Computed values

Calculations on ordered Mg$_{0.5}$Cd$_{0.25}$Hg$_{0.25}$Se$_{0.25}$Te$_{0.75}$ in Pm, #6 with WC (remark: doubtful: it includes the strain energy of another functional's geometry) yield a mixing energy relative to Mg$_2$Cd$_2$SeTe$_3$ and Mg$_2$Hg$_2$SeTe$_3$ in the Pm structure of 0.351 meV/atom.